hexabromodisilane (SiBr3) (space group R-3, No. 148), 1 GPa by HSE06+D3 -> computed lowest direct bandgap 5.425 eV
indium(III) phosphate (InPO4) (space group Cmmm, No. 65), strained +5.4% in shear between [010] and [100] by HSE06 -> computed lowest direct bandgap 3.198 eV, energy difference ΔE with respect to the unstrained lattice 4.702 meV/atom, stress in shear 2.912 GPa
B3NP2 (space group Imm2, No. 44), under uniaxial strain of +3% in the [010] direction by GFN1-xTB (tight binding) -> computed lowest direct bandgap 2.305 eV
Mg2SO (space group Cmmm) by PBEsol -> computed lowest direct bandgap 2.061 eV
wurtzite aluminum arsenide, uniaxially strained by -3.6% along [0001], zero transverse strain by DD-PBE0 -> computed lowest direct bandgap 2.030 eV; vs measured: unstrained AlAs (zinc blende, F-43m): smallest direct gap 3.03 eV (300 K)
As2Se3 (space group C2/m), +3% uniaxial strain along [100] by HISS -> computed lowest direct bandgap 1.396 eV; vs measured: unstrained As2Se3 (phase not stated): smallest direct gap 2.2 eV (single crystal, optical absorption and photoconduction)
HgCd4SeTe4 (space group I-4, No. 82), under uniaxial strain of +2.4% in the [110] direction by HSE06 -> computed lowest direct bandgap 1.085 eV, energy difference ΔE with respect to the unstrained lattice 2.120 meV/atom, uniaxial stress σ (positive in tension) 0.849 GPa
FrLiHgS2 (space group I-4m2) by TPSS -> computed lowest direct bandgap 1.248 eV
NbK2AsO6 (space group Fm-3m, No. 225) by GW (G0W0@r2SCAN) -> computed lowest direct bandgap 3.712 eV
strontium molybdate (SrMoO4) (space group C2/c, No. 15) by r2SCAN+D3(BJ)-ATM -> computed lowest direct bandgap 3.226 eV
AgBSe2 (space group Cc, No. 9), 8 GPa by N12-SX -> computed lowest direct bandgap 0.839 eV
Ga2In2AsP2Sb (space group P2, No. 3), (100)-plane biaxial strain: +2% by HISS -> computed lowest direct bandgap 0.774 eV, energy difference ΔE with respect to the unstrained lattice 6.868 meV/atom, mean in-plane stress (negative in compression) 2.135 GPa
Cd2Hg2SeTe3 (space group Fmm2, No. 42) by CAM-B3LYP -> computed lowest direct bandgap 2.876 eV
AlGa5P4As2 (space group P3m1, No. 156), under uniaxial strain of +1% in the [11-20] direction by M06-SX -> computed lowest direct bandgap 1.716 eV
ZnAg2GeS2Te2 (space group Fmm2, No. 42) by HSE06 -> computed lowest direct bandgap 0.396 eV
Mg2PH (space group R-3m) by HSE06 -> computed lowest direct bandgap 3.601 eV